DFT results

With DFT-LDA, we obtain for simple cubic Ge in Pm-3m a DOS within ~0.2 eV of EF of 0.450 states/eV per atom and an average band velocity magnitude at EF of 14.36 10⁵ m/s.